At the rigid-ion Morse (force field) level, Co2Ge3O8 (C2/m) shows a K_0 of 155 GPa. According to PET-MAD-S 1.6 (machine-learned potential), ScSeS (C2/m, No. 12) has a K_0 of 45 GPa. According to PBEsol, Ta4Ga2C (Pbam, No. 55) has a K_0 of 201 GPa. At the PET-OMat-S (machine-learned potential) level, PdNi3 (R-3m, No. 166) shows a K_0 of 190 GPa. According to PET-MAD-S 1.6 (machine-learned potential), wurtzite GaAs (P63mc) has a K_0 of 63 GPa. In the lab, GaAs (cubic, F-43m) shows a bulk modulus of 75 GPa. According to PET-MAD-S 1.6 (machine-learned potential), BaGeAs2 (I-42d) has a K_0 of 44 GPa. According to MACE-MPA-0 (machine-learned potential), Mn5Al (Cmmm, No. 65) has a K_0 of 146 GPa. According to EAM (force field), Mo5Al (C2/m, No. 12) has a K_0 of 196 GPa. According to PBEsol, VZnHgGa (Pmmm, No. 47) has a K_0 of 128 GPa. At the PBEsol level, Ag4CuIn (Amm2, No. 38) shows a K_0 of 111 GPa. According to PET-OMat-S+D3(BJ) (machine-learned potential), LiMgH3 (R-3, No. 148) has a K_0 of 42 GPa. According to PET-OMat-S (machine-learned potential), Mn3FeNi2 (P4/mmm, No. 123) has a K_0 of 135 GPa.